First-principles data

* PtS$_3$Se$_3$Sn$_2$ [Cm], under 2 GPa pressure: r2SCAN+rVV10 calculated min. direct gap 1.410 eV
* CrB-type GeY [Cmcm], -1.6% (001) biaxial strain: HSEsol (remark: without LO-TO splitting) ω$_{max}$(Γ) 232 cm⁻¹
* As$_2$F$_2$O$_6$Zr [P$\bar{3}$m1], under 2 GPa pressure: LDA (remark: doubtful: it relaxed to a cell whose proportions differ from the given one's by over 8%) V/N 12.4 Å³/atom
* Rh$_2$SiSn$_3$ [Fmm2]: PBEsol lowest optical phonon frequency at Γ (imaginary shown as negative) 42.63 cm⁻¹
* PbSnTe2 [R3m], -1.2% uniaxial strain along [1-100]: HSE06 V/N 34.8 Å³/atom
* BNiRh$_2$Sc [P4/mmm], +1.5% (110) biaxial strain: r2SCAN a-axis lattice constant 4.107 Å, unit-cell edge length c 3.915 Å, density 8.056 g/cm3, nearest-neighbor distance averaged over all atoms 2.172 Å, minimum first-shell distance around B 1.957 Å, longest B–X distance (X = first-shell neighbor) 2.054 Å
* AcK$_2$LaSe$_4$ [P2/m]: r2SCAN lowest optical phonon frequency at Γ (imaginary shown as negative) 52.73 cm⁻¹, ⟨ε$_∞$⟩ 4.641, static refractive index n(0) averaged over directions 2.154
* ZrTe2S [P21/m]: r2SCAN+D3(BJ)-ATM DOS within ~0.4 eV of E$_F$ 0.173 states/eV per atom